At the DFT-r2SCAN level, Tb2Ni3Ir (R-3m) shows a density of 12.09 g/cm³, an energy above competing phases of -8 meV/atom and a states at Fermi level of 1.06 per eV per atom.
At the DFT-r2SCAN level, NaScS2 (R-3m) shows a density of 2.73 g/cm³, an energy above competing phases of -168 meV/atom and a cohesive energy of 4.77 eV/atom.